Simulation summary

Na2S(111) (Fm-3m) deposited on WSe2(0001) (P6_3/mmc) by r2SCAN+rVV10 => W_sep 0.274 J/m2, shortest interatomic distance across the interface 3.05 Å, interface dipole potential -0.604 eV
CaSnO3(10-14) (R-3)/SrTiO3(110) (Pm-3m) stack by r2SCAN+rVV10 with HSE06 band edges => valence band offset (CaSnO3 relative to SrTiO3) -0.488 eV, conduction band offset (CaSnO3 relative to SrTiO3) 0.980 eV
WB(001) (I4_1/amd)/TeO2(101) (P4_12_12) contact by r2SCAN+rVV10 with HSE06 band edges (remark: this method failed a lab check: a barrier's change between two metals on one substrate) => electron Schottky barrier 1.62 eV, hole Schottky barrier 2.51 eV
Ni(110) (Fm-3m)/CaO(100) (Fm-3m) contact, fit 2 by r2SCAN+rVV10 with HSE06 band edges (remark: this method failed a lab check: a barrier's change between two metals on one substrate) => electron Schottky barrier 2.30 eV, hole Schottky barrier 3.01 eV
PtTe2(0001) (P-3m1)/Cu3AsS4(010) (Pmn2_1) contact by r2SCAN+rVV10 with HSE06 band edges (remark: this method failed a lab check: a barrier's change between two metals on one substrate) => electron Schottky barrier 0.212 eV, hole Schottky barrier 0.758 eV
Fm-3m PaN(110) on Pnma LaLuO3(001) by r2SCAN+rVV10 with HSE06 band edges (remark: this method failed a lab check: a barrier's change between two metals on one substrate) => electron Schottky barrier 2.25 eV, hole Schottky barrier 4.31 eV
Fe(110) (Im-3m)/AlAs(110) (F-43m) contact by r2SCAN+rVV10 with HSE06 band edges (remark: this method failed a lab check: a barrier's change between two metals on one substrate) => electron Schottky barrier 0.690 eV, hole Schottky barrier 1.29 eV
bilayer TaSe2 by r2SCAN+rVV10 => k_n 67.2 GPa/nm, shear-mode force constant per unit area 21.8 GPa/nm, interlayer distance between facing atomic planes 3.10 Å
WSi2N4 on CdPSe3 by r2SCAN+rVV10 => interlayer binding energy per unit area 15.8 meV Å⁻², interlayer distance 3.40 Å, interface dipole energy -0.102 eV
double-layer SnO by r2SCAN+rVV10 => work of separation W_sep 0.475 J/m2, shear-mode force constant per unit area 71.6 GPa/nm, interlayer distance between facing atomic planes 2.49 Å
AlGaAs (Al fraction 0.375)/In0.0625Al0.9375As0.9375P0.0625 heterojunction, strained to GaAs (001) by HSE06+SOC => conduction band offset (In0.0625Al0.9375As0.9375P0.0625 relative to Al0.375Ga0.625As) -0.198 eV, valence band offset (Al0.375Ga0.625As relative to In0.0625Al0.9375As0.9375P0.0625) 0.317 eV, computed band gap of Al0.375Ga0.625As 1.81 eV, computed band gap of In0.0625Al0.9375As0.9375P0.0625 1.93 eV
Fm-3m NaCl(100) on Pnma SrH2(001) by r2SCAN+rVV10 with HSE06 band edges => valence band offset (NaCl relative to SrH2) -2.24 eV, conduction band offset (NaCl relative to SrH2) 0.236 eV